Calculated properties

According to hybrid DFT (HSE06), Ti2TaAl5 (space group Pmmm, orthorhombic) has a density of states within about 0.2 eV of the Fermi level of 0.270 states/eV per atom, a shear modulus (Hill average) of 92.87 GPa, a Young's modulus (Hill average) of 224.7 GPa, a Poisson's ratio (Hill average) of 0.209, a longitudinal speed of sound in a polycrystal of 6.858 km/s and a transverse speed of sound in a polycrystal of 4.157 km/s. According to WC, Ir2RhCu (space group I-4m2) (on the lattice of Ir2RhPt) has a density of states within about 0.2 eV of the Fermi level of 1.120 states/eV per atom and a mean Fermi velocity of 3.406 10⁵ m/s. According to DFT (r2SCAN), HfZrNiSi3 (space group Amm2, orthorhombic) (lattice parameters set to HfTiNiSi3 values) has a density of states within about 0.2 eV of the Fermi level of 0.506 states/eV per atom. At the DFT (PBEsol) level, HfAg5 (space group P4/mmm, tetragonal) (biaxially strained by +2% in the (001) plane, cell otherwise fixed) shows a density of states within about 0.2 eV of the Fermi level of 0.556 states/eV per atom, an energy relative to the unstrained cell of 10.11 meV/atom and a mean in-plane stress, positive in tension of 4.338 GPa. At the hybrid DFT (HSE06) level, Cr2Mn3Al (space group P4/mmm) shows a density of states within about 0.2 eV of the Fermi level of 0.219 states/eV per atom. At the DFT (PBEsol) level, Mn2BiS (space group R-3m, rhombohedral) shows a density of states within about 0.2 eV of the Fermi level of 0.613 states/eV per atom, a mean Fermi velocity of 3.881 10⁵ m/s, a spin polarisation near the Fermi level of -20.02 %, a shear modulus (Hill average) of 36.93 GPa, a Young's modulus (Hill average) of 93.50 GPa and an elastic constant C11 of 109.9 GPa. According to r2SCAN-L, BaNbCuAs2 (space group I-4m2) has a density of states within about 0.2 eV of the Fermi level of 0.712 states/eV per atom. At the DFT (r2SCAN) level, La2ZrNbGe2 (space group Immm, orthorhombic) shows a density of states within about 0.2 eV of the Fermi level of 0.927 states/eV per atom. At the TPSS level, Sr2AgZn (space group Amm2) shows a density of states within about 0.2 eV of the Fermi level of 0.675 states/eV per atom and a mean Fermi velocity of 4.310 10⁵ m/s. According to vdW-DF2, Ti6In2N (space group P-3m1, trigonal) (lattice parameters set to Ti6Al2N values) has a density of states within about 0.2 eV of the Fermi level of 1.161 states/eV per atom. At the AM05 level, Ti2YS (space group R3m, rhombohedral) shows a density of states within about 0.2 eV of the Fermi level of 1.262 states/eV per atom and a mean Fermi velocity of 1.674 10⁵ m/s. According to rVV10, TaWS2Se2 (space group P3m1) (+3% biaxial strain in the (0001) plane) has a density of states within about 0.2 eV of the Fermi level of 0.492 states/eV per atom, an energy relative to the unstrained cell of 24.56 meV/atom and a mean in-plane stress, positive in tension of 6.062 GPa. At the HISS level, NiAuCu2 (space group R3m, rhombohedral) shows a density of states within about 0.2 eV of the Fermi level of 0.278 states/eV per atom, a spin polarisation near the Fermi level of -18.99 % and a largest spin moment on one atom of 1.214 μB. According to DFT (r2SCAN), SrMo2Si2C (space group P4/mmm, tetragonal) (applied [100]–[001] shear of +3.6%) has a density of states within about 0.2 eV of the Fermi level of 0.419 states/eV per atom, an energy relative to the unstrained cell of 6.122 meV/atom and a shear stress of 3.284 GPa. At the hybrid DFT (HSE06) level, Au3AsTe4 (space group I-42m, tetragonal) (ε_biax = +2.25% in the (001) plane) shows a density of states within about 0.2 eV of the Fermi level of 0.231 states/eV per atom, an energy relative to the unstrained cell of 4.095 meV/atom and a mean in-plane stress, positive in tension of 0.962 GPa. At the DFT (r2SCAN) level, FeGa (space group Cmcm, orthorhombic) (remark: not the ground state) shows a density of states within about 0.2 eV of the Fermi level of 0.423 states/eV per atom, a mean Fermi velocity of 4.884 10⁵ m/s, a spin polarisation near the Fermi level of -38.31 % and a largest spin moment on one atom of 2.546 μB.